First-principles data

compound  space group  case  method  largest lasting moment of a d shell in the paramagnet [μB]  largest instantaneous moment of a d shell [μB]
NbWS3Te  Pmm2  Fe substituting for W (6-fold site), 25% Fe  PBEsol+DMFT  0.293  1.788